First-principles data

tetragonal Hf3Ti3C2N4 (space group P4mm, No. 99), Se dopant on a N site (site 3 of 4), substitution level 1/16; r²SCAN (remark: doubtful); substitution energy E_sub: 3.48 eV
InSbSe, Te dopant on a Sb site (site 2 of 2) in a sheet, substitution level 1/12; MACE-MPA-0 (machine-learned potential); substitution energy E_sub: -0.08 eV
cubic V6IrNi (space group Pm-3, No. 200), Fe dopant on an Ir site, substitution level 1/4; HSE06; substitution energy E_sub: 2.90 eV
Cr3Si-type Mo3Al, Li dopant on a Mo site, substitution level 1/24; r²SCAN; substitution energy E_sub: 2.13 eV
orthorhombic CuTa2O6 (space group Imm2, No. 44), Nb dopant on a Ta site, substitution level 1/8; HSE06; substitution energy E_sub: 0.70 eV
trigonal SnGeSi10 (space group P3m1, No. 156), As dopant on a Si site (site 9 of 10), substitution level 1/40; LDA (remark: doubtful: it includes the strain energy of another functional's geometry); substitution energy E_sub: 0.44 eV
GdVO4 (space group I41/amd), H substituting for O, 1 in 24; HSE06 (remark: doubtful: it includes the strain energy of another functional's geometry); substitution energy E_sub: 4.29 eV
Sr3Ni4Cu4 (space group I-42m), Ca substituting for Sr, 1 in 9; PBEsol; substitution energy E_sub: -0.14 eV
monoclinic Ca2GdO3 (space group C2/m, No. 12), Ta dopant on a Ca site, substitution level 1/8; HSE06 (remark: doubtful); substitution energy E_sub: 3.88 eV
triclinic ZnGa2SSe3 (space group P1, No. 1), Au dopant on a Zn site, substitution level 1/5; r²SCAN; substitution energy E_sub: 2.58 eV
cubic AgCuAl6 (space group Fm-3m, No. 225), Mn dopant on a Cu site, substitution level 1/4; LDA (remark: doubtful: it includes the strain energy of another functional's geometry); substitution energy E_sub: 0.09 eV
M-type GdTaO4 (space group C2/c), Na substituting for Ta, 1 in 4; r²SCAN (remark: doubtful: the cell isn't fully relaxed); substitution energy E_sub: 12.99 eV
ZrCuSiAs-type LaZnAsO (space group P4/nmm), Hg substituting for Zn, 1 in 8; r2SCAN+D3(BJ)+SOC; substitution energy E_sub: 1.00 eV
CdI3 (space group C2), Br substituting for I (site 2 of 4), 1 in 36; MS-B86bl (remark: doubtful: it includes the strain energy of another functional's geometry); substitution energy E_sub: 0.12 eV
orthorhombic ZrGe2Si3N8 (space group Imm2, No. 44), O dopant on a N site (next to 1 Ge and 3 Si), substitution level 1/16; SCAN+rVV10 (remark: doubtful: it includes the strain energy of another functional's geometry); substitution energy E_sub: -0.94 eV
monoclinic Bi2Sn3As6 (space group Cm, No. 8), In dopant on a Sn site (site 1 of 3), substitution level 1/9; PET-OMAD-S (machine-learned potential); substitution energy E_sub: 0.03 eV
GeP, Si dopant on a P site in a sheet, substitution level 1/24; HSE06 (remark: doubtful: a missing or small moment may come from starting with too little spin, or none); substitution energy E_sub: 1.77 eV
tetragonal HfPt9Sn2 (space group P4/mmm, No. 123), Cu dopant on a Pt site (site 3 of 4), substitution level 1/36; BEEF-vdW (remark: doubtful: it includes the strain energy of another functional's geometry); substitution energy E_sub: 0.31 eV
1T-PdSe2, Sn dopant on a Pd site, substitution level 1/9; r²SCAN (remark: doubtful: it includes the strain energy of another functional's geometry); substitution energy E_sub: 0.02 eV
tetragonal ordered In0.75Al0.25Sb (space group I-42m, No. 121), Ga dopant on an In site (site 2 of 2), substitution level 1/12; r²SCAN; substitution energy E_sub: 0.09 eV
monoclinic LaBiO4 (space group P21/c, No. 14), S dopant on an O site (site 4 of 4), substitution level 1/16; r²SCAN; substitution energy E_sub: 2.32 eV
tetragonal MnAl (space group P4/mmm, No. 123), Sb dopant on an Al site, substitution level 1/16; HSE06 (remark: doubtful: it includes the strain energy of another functional's geometry); substitution energy E_sub: 1.00 eV
TaSe2, Nb dopant on a Ta site in a sheet, substitution level 1/12; r2SCAN+SOC (remark: doubtful: it includes the strain energy of another functional's geometry); substitution energy E_sub: -0.29 eV
orthorhombic BaIrPdIn2 (space group Cmme, No. 67), Cd dopant on an In site (5-fold site), substitution level 1/12; r²SCAN; substitution energy E_sub: 0.57 eV